{"compound": "In-Ga-O in the amorphous phase (In:Ga at. ratio 2:1)", "system": "metal atom (of those within 4 Å) whose 1s level changes most at interstitial H (charge +1)", "method": "LAK on r2SCAN geometries", "remark": "such values missed their lab check; a learned potential made the glass; some sites include a lasting rearrangement of the glass", "mean absolute ⁷¹Ga quadrupolar coupling constant C_Q over 14 sites where that atom is Ga [MHz]": 21.3, "minimum magnitude of C_Q(⁷¹Ga) over 14 such Ga sites [MHz]": 14.5, "⁷¹Ga QCC magnitude (C_Q), max. of 14 sites where the metal is Ga [MHz]": 27.5, "1σ site-to-site scatter of the unsigned ⁷¹Ga quadrupole coupling C_Q (e²qQ/h) for 14 sites where the atom in question is Ga [MHz]": 4.1, "average absolute C_Q of ⁷¹Ga, 7 sites with 4 O neighbours [MHz]": 19.0, "average absolute C_Q of ⁷¹Ga, 4 sites with 5 O neighbours [MHz]": 22.7}
{"compound": "wurtzite gallium nitride", "space_group": "P6_3mc", "system": "Ca-on-Ga substitution complexed with a B-on-Ga substitution, total magnetic moment 1 μB for q = 0 and 0 μB for q = -1", "method": "HISS", "remark": "such values missed their lab check", "Franck–Condon shift dFC in charge state 0, from the geometry of charge state -1 [eV]": 0.82, "dimensionless Huang–Rhys coupling constant S for the defect relaxing in charge state 0 from its charge -1 geometry": 21, "effective mode energy in charge state 0, one-dimensional 0/-1 configuration coordinate [meV]": 34, "Franck–Condon shift dFC in charge state -1, from the geometry of charge state 0 [eV]": 0.83, "dimensionless Huang–Rhys coupling constant S for the defect relaxing in charge state -1 from its charge 0 geometry": 21, "effective mode energy in charge state -1, one-dimensional 0/-1 configuration coordinate [meV]": 35}
{"compound": "monoclinic hafnia", "system": "H at an interstitial site complexed with an In-on-Hf substitution, spin magnetic moments of 1 and 0 μB in charge states -1 and -2, respectively, metastable in charge state -1", "method": "DD-r2SCAN + one-dimensional multiphonon theory with HSE06 coupling", "remark": "one charge is never the lowest (negative U); the pair isn't bound at some charges; such values missed their lab check badly, and real capture can be far faster", "electron capture cross-section σn at 300 K via direct multiphonon emission, defect charge q = -1 before capture [cm²]": 1.5e-19}
{"compound": "In-Zn-O in the amorphous phase (In:Zn at. ratio 2:1)", "system": "In atom (bonded to 6 O; 3.68 Å from the defect) at an O vacancy (charge 0; the missing O was bonded to 4 In; nearest metals In at 2.0 Å, In at 2.0 Å, In at 2.5 Å, In at 2.6 Å and In at 3.3 Å)", "method": "LAK on r2SCAN geometries", "remark": "such values missed their lab check, which had only other elements; a learned potential made the glass; it may ionize in a larger cell; includes a lasting rearrangement of the glass", "C_Q(¹¹⁵In) [MHz]": -192}
{"compound": "a-InGaZnO (In:Ga:Zn = 1:2:1)", "system": "13 O atoms (those within 4 Å of the defect) at an O vacancy (charge 0; the missing O was bonded to 2 Ga and 2 Zn; nearest metals Ga at 1.3 Å, Zn at 1.8 Å, Zn at 2.0 Å, Ga at 2.4 Å and Ga at 3.2 Å)", "method": "r2SCAN meta-GGA", "remark": "not checked against measurements; a learned potential made the glass; includes a lasting rearrangement of the glass", "average O 1s XPS binding-energy shift (initial-state approximation, referenced to the same atoms without the defect) [eV]": 0.03}
{"compound": "hydrogen interstitial (H_i) in amorphous In-Sn oxide with In:Sn = 9:1", "system": "charge +1, hydroxyl O bonded to In at 2.13 and 2.18 Å, next O at 1.83 Å from H", "method": "r2SCAN meta-GGA", "remark": "a learned potential made the glass; this method's wavenumbers just missed their lab check", "harmonic vibrational frequency of the O-H stretch [cm-1]": 3312, "bond length d(O-H) [Å]": 0.986, "H Bader charge [e]": 0.60}
{"compound": "wurtzite aluminum nitride", "system": "Ti-on-Al substitution complexed with a Ge-on-Al substitution, charge -1, spin 1/2, about Cs symmetry, nucleus: N with 3 Al at 1.86 to 1.88 Å and 1 Ti at 2.06 Å, 2.06 Å from the atom with the most spin, mean of 2 alike", "method": "HSE06 hybrid DFT", "¹⁴N Fermi contact hyperfine constant [MHz]": -1.60, "¹⁴N dipolar HFCC A_dip (A∥ = A_iso + 2A_dip) [MHz]": 1.07, "¹⁴N NQCC [MHz]": -0.63, "asymmetry of the EFG tensor": 0.57, "net unpaired spin inside the atomic Voronoi polyhedron [electrons]": 0.023, "atomic s spin population ρs (PAW sphere) [electrons]": -0.001}
{"compound": "free monolayer of h-BN", "system": "one impact of a neutral 5 eV O atom, incident along the normal, aimed at a point 0.1 Å from the highest B atom, on a line that passes 0.10 Å from B at the top and 1.38 Å from N at the top, slab at 0 K, depths below the host's highest atom, negative above it", "method": "r2SCAN molecular dynamics", "remark": "the total energy wasn't well conserved; one trajectory, not a mean", "kinetic energy (KE) of the substrate atoms at a simulation time of 1.2 fs [eV]": 0.00, "kinetic energy (KE) of the substrate atoms at a simulation time of 9.2 fs [eV]": 0.00, "kinetic energy (KE) of the substrate atoms at a simulation time of 17.3 fs [eV]": 0.04, "kinetic energy (KE) of the substrate atoms at a simulation time of 26.8 fs [eV]": 0.68, "kinetic energy (KE) of the substrate atoms at a simulation time of 50.7 fs [eV]": 2.36, "kinetic energy (KE) of the substrate atoms at a simulation time of 70.4 fs [eV]": 1.94}
{"compound": "tetragonal (P42/nmc) Hf0.5Zr0.5O2 with Zn on 3.12% of the cation sites and compensating vacancies on 1.56% of the O sites", "system": "clamped to the polar phase's (001) plane at 0% biaxial strain, in its own lowest orientation, one quasi-random Zr16Hf15ZnO63 cell", "method": "r2SCAN+rVV10", "average bond length lav of O [Å]": 2.131}
{"compound": "3C-silicon carbide", "space_group": "F-43m", "system": "Pt at an interstitial site, defect charge of +2", "method": "HSE06 (partly with r2SCAN force constants) + T-matrix", "remark": "not checked against measurements; the defect's scattering is probably a little low; a charged defect's resonance can depend on the cell's size; from a small supercell, whose images affect the defect strongly", "lowest resonance frequency in phonon scattering from the phase shifts, including broad resonances [THz]": 2.7}
{"compound": "gas-phase dissociative electron attachment e⁻ + YCl2(NEt2) → YCl2 + NEt2⁻", "method": "ωB97M-V//ωB97X-D3(BJ)", "remark": "not checked against measurements", "0 K thermochemical threshold energy [eV]": 3.18}
{"compound": "Ga-Zn-O in the amorphous phase (Ga:Zn at. ratio 5:1)", "system": "O atom (bonded to 2 Ga and 1 Zn; 3.59 Å from the defect) at interstitial H (charge -1; as H on metal; nearest metals Zn at 1.7 Å, Ga at 1.7 Å, Zn at 2.8 Å, Ga at 3.1 Å and Ga at 3.1 Å)", "method": "HSE06 on r2SCAN geometries", "remark": "such values missed their lab check; a learned potential made the glass; usually not the lowest form at this charge", "¹⁷O NMR quadrupolar coupling parameter C_Q [MHz]": 5.48}